TM predicts that PdSc2Si2(1 0 0) in #127 (film thickness 12.6 Å) has a calculated band gap of 0.00 eV.
r2SCAN gives ZnRbI3 in #12 a volume of 42.9 Å³/atom.
LDA predicts that Mn6MoTi5 in #71 (remark: doubtful: it includes the strain energy of another functional's geometry) has a formation energy of -0.27 eV/atom.
r2SCAN gives Pt2Co in #141 a formation energy of -0.14 eV/atom.
HSE06 gives ThPo2Br2 in #12 a calculated band gap of 0.00 eV.
PBEsol gives Ga3Co2 in #164 a formation energy of -0.30 eV/atom.
r2SCAN gives a Te_As center in SnIn2ZnAs4 in #121 (sublattice concentration 1/16) a calculated gap between filled and empty levels of 0.000 eV.
PET-OMAD-S (machine-learned potential) gives ordered CaGa1.5Al0.5 in #8 a formation energy of -0.50 eV/atom.